Simulation summary

With r2SCAN meta-GGA, we obtain for ilmenite MgTiO3 a vibrational free energy (50 K) of 75 meV/atom, a vibrational free energy (100 K) of 74 meV/atom, a vibrational free energy (200 K) of 69 meV/atom, a vibrational free energy (298 K) of 57 meV/atom, a vibrational free energy (600 K) of -14 meV/atom and a vibrational free energy (1000 K) of -162 meV/atom.

With HSE06 hybrid DFT, we obtain for TlSmSe2 (R-3m) a undoped carriers of each sign (900 K) of 2.3e+15 per cm³.

Calculations on Pb2Cu(BO3)2 (P21/c) with r2SCAN meta-GGA yield a mean phonon frequency (Pb) of 78 cm-1, a mean phonon frequency (Cu) of 216 cm-1, a mean phonon frequency (B) of 876 cm-1 and a mean phonon frequency (O) of 460 cm-1.

With r2SCAN meta-GGA, we obtain for Cs2LiAl3F12 (R-3m) a percent change of axes for 1 percent of volume (a) of 0.24 and a percent change of axes for 1 percent of volume (c) of 0.52.

Calculations on ThCr2Si2-type BaRh2As2 with r2SCAN meta-GGA yield a volume of 21 Å³ per atom.

Calculations on GeAsP (C2) with r2SCAN+rVV10 and r2SCAN yield an electron Frohlich coupling of 0.119, an electron polaron binding of 3.7 meV, an electron polaron mass of 0.44 m_e and a mean longitudinal polar phonon of 31 meV.

Calculations on SmPtSn (P-62m) with r2SCAN meta-GGA yield a phonon energy below which half of the resistivity at 77 K lies of 9.9 meV.

With r2SCAN meta-GGA, we obtain for MnTh2N3 (Immm) an energy of formation of -1.6 eV per atom.

With HSE06 hybrid DFT, we obtain for Sr2Cu2TeSeF2 (P4mm) an electronic permittivity of 5.30, a refractive index of 2.30, a birefringence of 0.362, a reflectance below the gap of 0.156 and an electronic polarisability of 21.8 Å³ per formula unit.

Calculations on half-Heusler TiFeSb with r2SCAN meta-GGA yield a mean on site force constant (Ti) of 106 N/m, a mean on site force constant (Fe) of 166 N/m and a mean on site force constant (Sb) of 167 N/m.

Calculations on electrons as charge carriers in rhombohedral AgBiSe2 with r2SCAN + SOC (remark: The undoped crystal's own electrons and holes change the coefficient by 10 μV/K or more up to 10¹⁸ per cm³ at 300 K, up to 10¹⁹ at 600 K and up to 10²⁰ at 900 K, and the second set's often at heavier doping and lower temperature too. Those values, of which some even have their sign reversed, hang on the gap, and on giving electrons and holes the same relaxation time. r2SCAN usually makes a gap too narrow. HSE06 gives these bands a gap of 0.38 eV) yield a Seebeck coefficient at 300 K (doping 1e+18 per cm³) of -342 μV/K, a Seebeck coefficient at 300 K (doping 1e+19 per cm³) of -207 μV/K, a Seebeck coefficient at 300 K (doping 1e+20 per cm³) of -80 μV/K and a Seebeck coefficient at 300 K (doping 1e+21 per cm³) of -36 μV/K.

With r2SCAN meta-GGA, we obtain for Zn5TeSe4 (I-4m2) a largest Pockels coefficient of 3.07 pm/V, a largest n3r of 53.8 pm/V and a largest n3r over the permittivity along the field of 5.49 pm/V.